Calculated properties

compound; system; method; remark; result
nitrogen vacancy (V_N) in the vicinity of the Al2O3/GaN(0001) interface; GaN side of interface 2, the N-face (000-1) of GaN facing Al2O3, 0.9 Å in, 1 Al and 3 Ga neighbours; DFT (r2SCAN); "one site in one model; one charge is only metastable; the same calculation in HSE06 missed its lab check"; "transition level above valence band of GaN (+1/0) 2.75 eV; transition level above valence band of GaN (0/-1) 3.21 eV"
oxygen vacancy (V_O) in the vicinity of the SiO2/GaN(1-100) interface; layer: amorphous SiO2, distance from interface 2: 1.4 Å, bonded atoms: 2 Si; TASK; "one site in one model; the same calculation in HSE06 missed its lab check"; transition level above valence band of GaN (+2/0) 1.17 eV